Calculated properties

Calculations on Sm2Ir2Ge (Immm) with r2SCAN meta-GGA yield a formation energy of -0.86 eV/atom.
With r2SCAN meta-GGA, we obtain for tetragonal BiOBr (P4/nmm) a formation energy of -1.24 eV/atom. As measured, BiOBr (P4/nmm) has a formation enthalpy of -1.03 eV/atom.
Calculations on Cr2Ga (I4/mmm) with r2SCAN meta-GGA yield a formation energy of -0.08 eV/atom.
With r2SCAN meta-GGA, we obtain for CaLu16O24 (R3) (NSP calculation) a formation energy of -3.68 eV/atom.
With r2SCAN+rVV10, we obtain for Ag2CdIn2Sn (Fmm2) a formation energy of 0.00 eV/atom.
Calculations on NaSbF6 (Fm-3m) with r2SCAN+rVV10 yield a formation energy of -2.74 eV/atom. Experiment gives NaSbF6 (Fm-3m) a formation enthalpy of -2060 kJ/mol (298 K).
With r2SCAN meta-GGA, we obtain for Rb2Cd5As4 (Cmcm) a formation energy of -0.41 eV/atom.
With r2SCAN meta-GGA, we obtain for DyNbO4 (I41/a) a formation energy of -3.48 eV/atom.
Calculations on Y16Rh15Cd (Fm-3m) with r2SCAN meta-GGA yield a formation energy of -0.83 eV/atom.
With r2SCAN meta-GGA, we obtain for Mn11Ge8 (Pnma) a formation energy of -0.15 eV/atom.
Calculations on Ba23Sr8ScO32 (P4/mmm) with r2SCAN0 yield a formation energy of -2.77 eV/atom.
With HSE06 hybrid DFT, we obtain for CrZrSbO6 (P4_2nm) a formation energy of -2.38 eV/atom.
With r2SCAN+rVV10, we obtain for Hf3AuN (Pm-3m) a formation energy of -1.04 eV/atom.
Calculations on Na24Er7LuBr48 (P-1) with r2SCAN+rVV10 yield a formation energy of -1.92 eV/atom.
With r2SCAN meta-GGA, we obtain for LaAuSb2 (P4/nmm) a formation energy of -0.87 eV/atom.
With r2SCAN+rVV10, we obtain for BeGeAsP (Cc) a formation energy of -0.29 eV/atom.
With r2SCAN meta-GGA, we obtain for Ba12NiRu3O28 (P1) a formation energy of -1.93 eV/atom.
Calculations on L12 Pt3Pb (Pm-3m) with r2SCAN meta-GGA yield a formation energy of -0.12 eV/atom.
Calculations on Ba12MnRu3O28 (P1) with r2SCAN meta-GGA yield a formation energy of -2.02 eV/atom.
Calculations on YZrN2 (R-3m) with r2SCAN meta-GGA yield a formation energy of -1.97 eV/atom.
With r2SCAN+rVV10, we obtain for CsK2 (Fd-3m) a formation energy of 0.00 eV/atom.
With r2SCAN meta-GGA, we obtain for MgHg2CdTe4 (I-42m) a formation energy of -0.50 eV/atom.
Calculations on CaYO(BO3) (Pnma) with r2SCAN+rVV10 yield a formation energy of -3.43 eV/atom.
With r2SCAN meta-GGA, we obtain for PtIr7N16 (P1) a formation energy of 0.35 eV/atom.
With r2SCAN meta-GGA, we obtain for Sc2Ir2Al (Immm) a formation energy of -1.03 eV/atom.
Calculations on sodium cuprate(III) (C2/m) with HSEsol yield a formation energy of -1.00 eV/atom.
With DFT (PBEsol), we obtain for CuPt5S8 (F-43m) a formation energy of -0.38 eV/atom.
Calculations on Ti4N5 (I4/m) with r2SCAN meta-GGA yield a formation energy of -1.73 eV/atom.
With r2SCAN meta-GGA, we obtain for Li2HfZr3N6 (C2/m) a formation energy of -1.68 eV/atom.
With r2SCAN meta-GGA, we obtain for AlV3O9 (C2/c) a formation energy of -2.65 eV/atom.
With r2SCAN+rVV10, we obtain for NbGa15Bi8P8 (C2) a formation energy of -0.15 eV/atom.
With r2SCAN+rVV10, we obtain for Lu2FeC4 (Ibam) a formation energy of -0.38 eV/atom.